H_i in a-InGaZnO4, N = 168 atoms, sample 1; DD-PBE0 + transition-state theory with r2SCAN prefactors (remark: a learned potential made the glass; the activation energy is too high, to judge by measurements; the highest saddle's energy is only estimated); diffusion activation energy of the defect (charge state +1, 100–400 °C) 1.41 eV; log10 of the diffusion prefactor in cm²/s (charge +1, 100 to 400 °C) 0.1